| crystal | symmetry | case | method | remark | energy of formation [eV] |
|---|---|---|---|---|---|
| In7PAs6 | R3 | neutral P-on-In antisite (site 2 of 3), 28-atom cell, from the pure elements | PET-OMat-S (machine-learned potential) | - | 1.8 |
| TiSi3O8 | P2/m | neutral O interstitial, 48-atom cell, from the pure elements | SevenNet-l3i5 (machine-learned potential) | - | 1.9 |
| tetragonal ordered In0.75Ga0.25P | P-4m2, tetragonal | neutral phosphorus vacancy (V_P) (next to 4 In), +1.6% biaxial epitaxial strain on (001) (ordered-phase indexing), 32-atom simulation cell, elemental phases as reference | MACE-MPA-0 (machine-learned potential) | - | 2.0 |
| cubic PtMnSb | F-43m, cubic | neutral antisite platinum on the antimony sublattice (Pt_Sb), 24-atom simulation cell, with respect to the elemental phases | optB88-vdW | doubtful: it includes the strain energy of another functional's geometry | 1.3 |
| orthorhombic Nb2CN | Pmmn, orthorhombic | neutral nitrogen vacancy (V_N), 32-atom simulation cell, with respect to the elemental phases | DFT-PBEsol | - | 1.5 |
| triclinic GeSiN2O | P1, triclinic | neutral antisite silicon on the germanium sublattice (Si_Ge), 30-atom simulation cell, with respect to the elemental phases | DFT-PBEsol | doubtful: it relaxed to a cell whose proportions differ from the given one's by over 8% | -2.7 |
| Sn2Ge5Si5 | P3m1 | neutral Ge vacancy (site 5 of 5), 36-atom cell, from the pure elements | DFT-PBE | - | 3.0 |
| orthorhombic Rb2Cs2Cl3Br | Pmm2, orthorhombic | neutral lithium interstitial defect (Li_i), 32-atom supercell at +0.8% (100) epitaxial strain ({110} in tetragonal indexing), pure-element chemical potentials | DFT (LDA) | doubtful: it includes the strain energy of another functional's geometry | 1.3 |
| rocksalt InTe | - | neutral antisite tellurium on the indium sublattice (Te_In), 32-atom host supercell, Te-rich regime | DFT-PBEsol | - | 0.2 |
| epsilon-Fe2N-type W2C | - | neutral hydrogen interstitial defect (H_i), 27-atom host supercell, W-rich regime | DFT (r2SCAN) | - | 0.6 |
| monoclinic AlCl3 | C2/m, monoclinic | neutral chlorine vacancy (V_Cl) (site 2 of 2), +2.4% biaxial (001) strain, 32-atom supercell, Cl-rich conditions | r²SCAN+rVV10 | doubtful: it includes the strain energy of another functional's geometry | 4.5 |
| tetragonal Fe2Li2CS | P4mm, tetragonal | neutral iron vacancy (V_Fe), 24-atom simulation cell, with respect to the elemental phases | DFT-PBEsol | - | 1.1 |
| SrMgSe2 | R-3m | neutral Mg vacancy, under -1.5% of biaxial strain in the (0001) plane ({111} on the underlying cubic axes), 28-atom cell, from the pure elements | SevenNet-0 (machine-learned potential) | - | 4.1 |
| trigonal Ge7C | P-3m1, trigonal | neutral germanium self-interstitial (Ge_i), 48-atom host supercell, Ge-rich regime | TPSS | doubtful: it includes the strain energy of another functional's geometry | -0.3 |
| rhombohedral PtRh | R-3m, rhombohedral | neutral platinum vacancy (V_Pt), 32-atom host supercell, Rh-rich regime | DFT-PBEsol | - | 1.5 |
| K2TaNbO6 | Fm-3m | neutral K vacancy, 40-atom cell, from the pure elements | SevenNet-0 (machine-learned potential) | - | 3.2 |
| GeSnO4 | P21/c | neutral Sn vacancy, 36-atom cell, from the pure elements | DFT (r2SCAN) | doubtful: it includes the strain energy of another functional's geometry | 12.1 |
| trigonal Ti3CN2 | P-3m1, trigonal | neutral carbon vacancy (V_C), 24-atom simulation cell, with respect to the elemental phases | DFT (r2SCAN) | - | 1.5 |
| orthorhombic ReMo3S8 | Imm2, orthorhombic | neutral molybdenum vacancy (V_Mo) (site 1 of 2), 24-atom simulation cell, with respect to the elemental phases | r²SCAN+D3(BJ) | doubtful: it includes the strain energy of another functional's geometry | 6.5 |
| MoN | P63/mmc | neutral Mo vacancy (site 1 of 2), 32-atom cell, Mo-rich | DFT-PBE | doubtful: it includes the strain energy of another functional's geometry | 0.6 |
| tetragonal ordered Si0.5Ge0.5 | I-4m2, tetragonal | neutral germanium vacancy (V_Ge) (next to 2 Ge and 2 Si), 30-atom host supercell, Si-rich regime | DFT-PBEsol | - | 3.0 |
| hexagonal W2CSi | P63/mmc, hexagonal | neutral silicon vacancy (V_Si), 32-atom simulation cell, with respect to the elemental phases | DFT (r2SCAN) | doubtful: the cells may differ in a second way, such as a distortion that only some of them made, so their differences needn't come from the stated change | 0.5 |
| HfSnGe2O8 | Cmm2 | neutral O vacancy (site 2 of 4), 24-atom cell, from the pure elements | DFT (r2SCAN) | - | 5.0 |
| rhombohedral Mg2GeSiO6 | R3, rhombohedral | neutral antisite magnesium on the germanium sublattice (Mg_Ge), 40-atom simulation cell, with respect to the elemental phases | optB88-vdW | doubtful: it includes the strain energy of another functional's geometry | 1.9 |